Simulation summary

1. GaInO3 (gallium indium oxide) (#8): PBEsol m_h* (harmonic average over directions) 1.880 m0
2. In2Al2AsP2Sb (#6): PBE+D3(BJ) m_h* (harmonic average over directions) 0.152 m0
3. Pb2Sn2S2TeSe (#6), (1+1) SL: r2SCAN m_h* (harmonic average over directions) 0.129 m0
4. cubic BaZrO3 (#221): PBE+U (remark: doubtful) m_h* (harmonic average over directions) 1.206 m0
5. YTaO4 (yttrium tantalum oxide) (#4): PBE m_h* (harmonic average over directions) 1.882 m0
6. LiAgTa2O6 (R-3), 2 + 2 superlattice: PBE m_h* (harmonic average over directions) 1.639 m0
7. Ge2SnSiO8 (#1), (1+1) SL: MS2 m_h* (harmonic average over directions) 3.402 m0
8. PbHfO3 (lead hafnium oxide) (#99): PBE m_h* (harmonic average over directions) 0.562 m0
9. CuPt-ordered GaAlAs2 (#160): mBJ m_h* (harmonic average over directions) 0.215 m0
10. CdZnS2 (cadmium zinc sulfide) (#156): PBE m_h* (harmonic average over directions) 0.412 m0
11. MoWSSe3 (#156), (2+2) SL: PBE+D3(BJ) m_h* (harmonic average over directions) 0.889 m0
12. LaTeCl (#62): PBE m_h* (harmonic average over directions) 0.623 m0
13. BaSrTi2O6 (barium strontium titanium oxide) (#51), (2+2) SL: PBEsol (remark: doubtful) m_h* (harmonic average over directions) 1.120 m0
14. HgPbMg2Se4 (P3m1), 1 + 1 superlattice: PBE m_h* (harmonic average over directions) 0.312 m0
15. BaSrCd4As4 (barium strontium cadmium arsenide) (#164), (1+1) SL: r2SCAN m_h* (harmonic average over directions) 0.131 m0
16. Na2Ag2TeSe (#99), (1+1) SL: MS2 m_h* (harmonic average over directions) 0.208 m0
17. Pb3CdSe4 (lead cadmium selenide) (#12): PBEsol m_h* (harmonic average over directions) 0.181 m0
18. ScInB2N4 (#156), (1+1) SL: SCAN m_h* (harmonic average over directions) 0.806 m0
19. Al2AsP (#156), (3+3) SL: PBE m_h* (harmonic average over directions) 0.359 m0
20. HfTiO4 (P21212): PBEsol (remark: doubtful) m_h* (harmonic average over directions) 2.162 m0
21. Rb2Li2SeS (Pmm2), 3 + 3 superlattice: r2SCAN m_h* (harmonic average over directions) 1.144 m0
22. anti-Ruddlesden–Popper Ca4As2O: PBEsol m_h* (harmonic average over directions) 0.323 m0
23. MgZnPI (#6), (1+1) SL: PBEsol (remark: doubtful) m_h* (harmonic average over directions) 0.346 m0
24. LaYO3 (lanthanum yttrium oxide) (#156), (1+1) SL: r2SCAN (remark: doubtful) m_h* (harmonic average over directions) 1.169 m0
25. delafossite ScAgO2 (R-3m): r2SCAN (remark: doubtful) m_h* (harmonic average over directions) 0.720 m0
26. WSeS (P-6m2), 2 + 2 superlattice: GFN1-xTB (tight binding) m_h* (harmonic average over directions) 1.159 m0
27. PbSnSTe (#160): PBEsol (remark: doubtful: the gap is so narrow that the bands may be inverted) m_h* (harmonic average over directions) 0.097 m0
28. SrMgZnN2 (strontium magnesium zinc nitride) (#13), (2+2) SL: PBE m_h* (harmonic average over directions) 0.370 m0
29. ZnCdTe2 (zinc cadmium telluride) (#156), (4+4) SL: PBE m_h* (harmonic average over directions) 0.219 m0
30. h-ScN (#194): LDA (VWN) (remark: doubtful: the gap is so narrow that the bands may be inverted) m_h* (harmonic average over directions) 0.323 m0
31. HfSnGeSiO8 (#82), (1+1) SL: r2SCAN (remark: doubtful) m_h* (harmonic average over directions) 1.425 m0
32. MgZnCd2Te4 (magnesium zinc cadmium telluride) (#115), (1+1) SL: PBEsol m_h* (harmonic average over directions) 0.213 m0, Hill-averaged shear modulus G_H 15.20 GPa, Young's modulus (Voigt–Reuss–Hill average) 40.69 GPa, elastic stiffness c11 66.91 GPa, elastic stiffness c12 23.50 GPa, elastic stiffness c13 35.74 GPa